Computed values

Nb8TeSe3 [I4mm]; HISS (remark: doubtful: it includes the strain energy of another functional's geometry); ΔE_mix vs. P4/nmm Nb2Se and P4/nmm Nb2Te 0.974 meV per atom